DFT results

r2SCAN on r2SCAN+rVV10 geometries gives a free-standing ZrO2 slab (parent phase: polar orthorhombic Pca21, orientation: (110), cation layers: 8) (polarization along c, H2O adsorbed on both sides, 1 per side per 37 Å² surface cell) (remark: the same calculation in r2SCAN+rVV10 missed its lab check) a γ_surf (mean of both faces, relative to the crystal and free H2O at 0 K) of 0.76 J/m2 and a binding energy per adsorbed H2O relative to the pristine film (negative for favorable binding) of -2.084 eV.